Simulation summary

NiAl₂ (Cmcm, orthorhombic) by DFT (PBEsol) -> e-ph coupling constant 0.457, 300 K electron mean free path 6.574 nm
Ta4Ni7Ir (C2/m) by DFT (PBEsol) -> bulk modulus B0 242 GPa